{"compound": "PtTi₃C₂", "space_group": "No. 194", "system": "neutral carbon self-interstitial (Cᵢ), cell size N_atoms = 48", "method": "r2SCAN meta-GGA", "density of states within about 0.4 eV of the Fermi level [states/eV per atom]": 0.479}
{"compound": "Au9Ag2Sn", "space_group": "P4/mmm", "system": "neutral C interstitial, 24-atom cell", "method": "r2SCAN+SOC", "density of states within about 0.4 eV of the Fermi level [states/eV per atom]": 0.310}
{"compound": "Bi₂AuPd₃Sb₆", "space_group": "No. 148", "method": "r2SCAN meta-GGA", "density of states within about 0.4 eV of the Fermi level [states/eV per atom]": 0.385}
{"compound": "RuV₃", "space_group": "No. 225", "method": "r2SCAN+SOC", "density of states within about 0.4 eV of the Fermi level [states/eV per atom]": 0.660}
{"compound": "InCuPd₄", "space_group": "No. 12", "system": "platinum replacing palladium (Pt_Pd) (next to 2 Cu, 3 In and 7 Pd), 1 out of 24", "method": "BEEF-vdW", "density of states within about 0.4 eV of the Fermi level [states/eV per atom]": 0.529}
{"compound": "AgZrHf₂N", "space_group": "No. 123", "method": "vdW-DF", "density of states within about 0.4 eV of the Fermi level [states/eV per atom]": 0.568}
{"compound": "Cu₃Co₂Ti₃", "space_group": "No. 189", "method": "r2SCAN meta-GGA", "density of states within about 0.4 eV of the Fermi level [states/eV per atom]": 0.629}
{"compound": "Al₃IrHf₃Si₂", "space_group": "No. 157", "method": "r2SCAN+rVV10+SOC", "density of states within about 0.4 eV of the Fermi level [states/eV per atom]": 0.515}
{"compound": "FeCaPN", "space_group": "No. 129", "system": "cadmium replacing calcium (Cd_Ca), 1 out of 8", "method": "EV93", "density of states within about 0.4 eV of the Fermi level [states/eV per atom]": 0.369}
{"compound": "Ga₄Al₄Ti₄Cd₃Li", "space_group": "No. 42", "method": "r2SCAN+SOC", "density of states within about 0.4 eV of the Fermi level [states/eV per atom]": 0.347}
{"compound": "RhLaMgSi₂", "space_group": "No. 119", "system": "bismuth replacing silicon (Bi_Si), 1 out of 10", "method": "EV93", "density of states within about 0.4 eV of the Fermi level [states/eV per atom]": 0.447}
{"compound": "ZrHf₆C₃N₄", "space_group": "No. 12", "system": "neutral carbon self-interstitial (Cᵢ), cell size N_atoms = 42", "method": "r2SCAN meta-GGA", "density of states within about 0.4 eV of the Fermi level [states/eV per atom]": 0.237}
{"compound": "Ni₅V₄", "space_group": "No. 139", "system": "zinc replacing nickel (Zn_Ni) (next to 8 Ni and 4 V), 1 out of 15", "method": "HISS", "density of states within about 0.4 eV of the Fermi level [states/eV per atom]": 0.561}
{"compound": "ZnTa₈", "space_group": "No. 139", "method": "DFT (PBEsol)", "density of states within about 0.4 eV of the Fermi level [states/eV per atom]": 0.931}
{"compound": "PtCa₂Ge₂", "space_group": "No. 12", "method": "HSE06 hybrid DFT", "density of states within about 0.4 eV of the Fermi level [states/eV per atom]": 0.318}
{"compound": "GaIn₉Mg₂", "space_group": "No. 123", "system": "zinc replacing magnesium (Zn_Mg), 1 out of 4", "method": "DFT (PBEsol)", "density of states within about 0.4 eV of the Fermi level [states/eV per atom]": 0.413}